When Fm-3m Au(111) on Pnna BiNbO4(010) is calculated with r2SCAN+rVV10 with HSE06 band edges (remark: this method failed a lab check: a barrier's change between two metals on one substrate), the electron barrier is 2.51 eV and the hole barrier is 1.64 eV.